According to r2SCAN, the (010) TaPd2 surface (Immm) (3.8 Å film) has an electron work function of 5.06 eV.

According to HSE06, the (110) Sc2RuPd surface (P4/mmm) (4.6 Å film) has an electron work function of 3.80 eV.

According to HSE06, the (100) V10Mo surface (C2/m) (15.9 Å film) has an electron work function of 3.58 eV.

At the r2SCAN level, the (010) CoRhAs2 surface (P2_1/m) (5.3 Å film) shows an electron work function of 4.95 eV.

At the PBEsol level, the (010) Hf2NiGe2 surface (C2/m) (5.9 Å film) shows an electron work function of 4.36 eV.

According to HSE06, the (10-10) Cu5Si surface (P-62m) (3.8 Å film) has an electron work function of 3.97 eV.

According to LDA, the (110) B2 ScCo surface (13.0 Å film) (remark: doubtful) has an electron work function of 4.26 eV.

According to r2SCAN, the (100) CaMgCu surface (P4/nmm) (12.7 Å film) has an electron work function of 3.23 eV.

According to r²SCAN+rVV10, the (001) VP4 surface (C2/m) (9.8 Å film) has an electron work function of 5.28 eV.

According to HSE06, the (100) surface of MnAg3Se4 (I-42m) (14.6 Å film) (remark: doubtful: this k-mesh is coarse for a metal) has an electron work function of 5.89 eV.

At the HSEsol level, S-site Cl (ClS) (3-fold site) in a sheet of ZrS3 (8.33% Cl) (remark: doubtful) shows an electron work function of 5.93 eV.

At the PBEsol level, the (110) Pd4AgO8 surface (C2/m) (15.6 Å film) shows an electron work function of 6.20 eV.

At the PBEsol level, the (100) surface of Ca4YSe5 (I4/m) (9.2 Å film) shows an electron work function of 2.52 eV.

At the r²SCAN+rVV10 level, the (001) ZrNiSi surface (P4/nmm) (6.3 Å film) shows an electron work function of 3.02 eV.

At the HSE06 level, the (100) Ag5Cu2 surface (C2/m) (9.5 Å film) shows an electron work function of 4.14 eV.

According to HSE03, a (100)-cut slab of NbPt3 (about 9 Å thick) has an electron work function of 5.02 eV.

At the WC level, the (0001) IrCu2 surface (P-3m1) (6.3 Å film) shows an electron work function of 5.20 eV.

At the r2SCAN level, a (110)-cut slab of CrRuIrGa (about 10 Å thick) (remark: not the ground state; doubtful) shows an electron work function of 4.64 eV.

At the r2SCAN level, a (001)-cut slab of TiPt4 (about 14 Å thick (on the ordered crystal's own axes), with Au for the outermost Pt) shows an electron work function of 5.26 eV.

At the LDA level, the (110) surface of Ti2WAl (P4/mmm) (4.6 Å film) shows an electron work function of 4.59 eV.

At the HSE06 level, the (100) surface of Co5Pt2 (C2/m) (8.0 Å film) shows an electron work function of 4.33 eV.

At the r2SCAN level, the (11-20) Nb3PdS6 surface (R-3) (5.8 Å film) shows an electron work function of 5.40 eV.

At the r2SCAN level, the (001) surface of MnCo8 (I4/mmm) (6.9 Å film) shows an electron work function of 4.34 eV.

According to HSE06, the (001) La2Au4Ag3 surface (Fmmm) (7.2 Å film) (remark: doubtful) has an electron work function of 3.68 eV.